compound; space group; theory; remark; result
Mo31O45(SeO3); R3; r2SCAN+U; the magnetic order is undecided; "site magnetic moment (max.) 1.75 μ_B; μ_0M_s 0.05 T; energy of the lowest non-ferromagnetic order relative to the ferromagnetic state -226 meV per magnetic atom"
Ca3FeAlZr2SiO12; I-42d; r2SCAN+U; -; "site magnetic moment (max.) 3.78 μ_B; μ_0M_s 0.00 T; energy of the lowest non-ferromagnetic order relative to the ferromagnetic state -9 meV per magnetic atom"
Ce5Si3; P63/mcm; r²SCAN; -; "site magnetic moment (max.) 1.26 μ_B; μ_0M_s 0.42 T; Fermi-level spin polarization magnitude 80 %"
CrTi2O5; C2/c; HSE06; -; "site magnetic moment (max.) 2.44 μ_B; μ_0M_s 0.28 T; energy of the lowest non-ferromagnetic order relative to the ferromagnetic state -12 meV per magnetic atom"
La2C; Fd-3m; r²SCAN; the magnetic order is undecided; "site magnetic moment (max.) 0.15 μ_B; μ_0M_s 0.18 T; Fermi-level spin polarization magnitude 53 %"
Li5NiNb6O18; P1; r²SCAN; -; "site magnetic moment (max.) 1.51 μ_B; μ_0M_s 0.04 T; Fermi-level spin polarization magnitude 97 %; energy of the lowest non-ferromagnetic order relative to the ferromagnetic state 13 meV per magnetic atom"
Ti2VMo2; I4/mmm; r²SCAN; the magnetic order is undecided; "site magnetic moment (max.) 0.42 μ_B; μ_0M_s 0.00 T; Fermi-level spin polarization magnitude 0.00 %; energy of the lowest non-ferromagnetic order relative to the ferromagnetic state 0.0 meV per magnetic atom"
Y7Cu2Te2; Imm2; HSE06; the magnetic order is undecided; "site magnetic moment (max.) 0.13 μ_B; μ_0M_s 0.00 T; energy of the lowest non-ferromagnetic order relative to the ferromagnetic state 0.0 meV per magnetic atom"
CaInCrS4; Imma; r²SCAN; -; "site magnetic moment (max.) 2.82 μ_B; μ_0M_s 0.00 T; energy of the lowest non-ferromagnetic order relative to the ferromagnetic state -7 meV per magnetic atom"
Fe3ZnSb8; P2/m; r²SCAN; -; "site magnetic moment (max.) 2.16 μ_B; μ_0M_s 0.03 T; Fermi-level spin polarization magnitude 0.00 %; energy of the lowest non-ferromagnetic order relative to the ferromagnetic state -23 meV per magnetic atom"
FeTa3S6; P6322; r2SCAN+U; -; "site magnetic moment (max.) 3.43 μ_B; μ_0M_s 0.23 T; Fermi-level spin polarization magnitude 26 %; energy of the lowest non-ferromagnetic order relative to the ferromagnetic state 7 meV per magnetic atom"
Cu2NiSiO5; C2/m; r2SCANh; -; "site magnetic moment (max.) 1.71 μ_B; μ_0M_s 0.00 T; energy of the lowest non-ferromagnetic order relative to the ferromagnetic state -2 meV per magnetic atom"
LiZn7Ni8O16; R-3m; r2SCAN+U; the magnetic order is undecided; "site magnetic moment (max.) 1.65 μ_B; μ_0M_s 0.59 T; Fermi-level spin polarization magnitude 100 %"
ScU4N5; I4/mmm; r²SCAN; the magnetic order is undecided; "site magnetic moment (max.) 1.42 μ_B; μ_0M_s 0.00 T; Fermi-level spin polarization magnitude 0.00 %; energy of the lowest non-ferromagnetic order relative to the ferromagnetic state -3 meV per magnetic atom"
Sc6ZnTe2; Pnma; r2SCAN+rVV10; the magnetic order is undecided; "site magnetic moment (max.) 0.09 μ_B; μ_0M_s 0.01 T; Fermi-level spin polarization magnitude 0.00 %; energy of the lowest non-ferromagnetic order relative to the ferromagnetic state 1 meV per magnetic atom"
Co2SbSe; P-6m2; r2SCAN+rVV10; -; "site magnetic moment (max.) 1.49 μ_B; μ_0M_s 0.46 T; Fermi-level spin polarization magnitude 45 %; energy of the lowest non-ferromagnetic order relative to the ferromagnetic state 4.5 meV per magnetic atom"